Simulation summary

FeIr2Sn3 [Cmmm, no. 65] / PBE / E_f -0.02 eV/atom
ordered Cs0.5Rb0.5I [P4/mmm, no. 123] / PBE+D3(BJ) / E_f -1.79 eV/atom